Simulation summary

With DFT (r2SCAN), we obtain for SrTaF6 (R-3m) an effective mass of conduction electrons within the a–b plane of 16 m_0 and a c-axis electron effective mass of 14 m_0. Calculations on orthorhombic Ba₂InAlO₅ (Imma, No. 74) with DFT (r2SCAN) yield a c-axis electron effective mass of 0.30 m_0, an electron effective mass along the a axis of 0.32 m_0 and an electron effective mass along [010] of 0.33 m_0. Calculations on orthorhombic C₄H₁₆Br₆N₂Sn (Pnnm, No. 58) with r2SCAN+rVV10 yield a c-axis electron effective mass of 0.52 m_0, an electron effective mass along [010] of 0.97 m_0 and an electron effective mass along the a axis of 1.8 m_0. With r2SCAN+U, we obtain for monoclinic Ni(BF₄)F (C2/c, No. 15) an electron effective mass along [010] of 41 m_0 and an electron effective mass along the a axis of 43 m_0.